Calculated properties

Formula, Space group, Case, Functional, Remark, Result
K2MgC2O6, R-3m, "Ag substituting for Mg, 1 in 4", r2SCAN meta-GGA, "doubtful: the moment doesn't fit the electron count, so bands are partly filled on this k-mesh", total magnetization of the cell 0.778 Bohr magnetons; highest spin magnetic moment among all atomic sites 0.360 Bohr magnetons
Zr2TiVN4, R3m, "(11-20) surface, 4.6 Å thick layer", DFT (PBEsol), -, electronic DOS in a window of about ±0.2 eV centered on the Fermi energy 0.632 states/eV per atom
Y3CoAl3Sn2, P-62m, -, DFT-LDA, doubtful: it includes the strain energy of another functional's geometry, formation energy per atom -0.7 eV atom⁻¹
WMo3S7Te, Pm, -, r2SCAN+D3(BJ), -, unit-cell edge length a 5.544 angstrom; b 3.215 angstrom; c-axis lattice parameter 12.72 angstrom
YNbSi, P4/nmm, "(001) surface, 15.4 Å film", DFT (PBEsol), -, vacuum work function 2.5 eV
MoCoPt14, P4/mmm, "neutral point defect Co_Pt (site 2 of 5), 32-atom host supercell", DFT (PBEsol), -, electronic DOS in a window of about ±0.4 eV centered on the Fermi energy 1.260 states/eV per atom; spin polarisation in the vicinity of the Fermi level -17.22 %; total magnetization of the cell 9.366 Bohr magnetons; highest spin magnetic moment among all atomic sites 2.088 Bohr magnetons
Ni2Pd3AuZn6, I4mm, -, DFT (PBEsol), -, compression modulus 164 GPa
Ag2Se, Pnma, "(0 0 1) surface, 13.8 Å thick layer", HSE06 hybrid DFT, -, EA 5.3 eV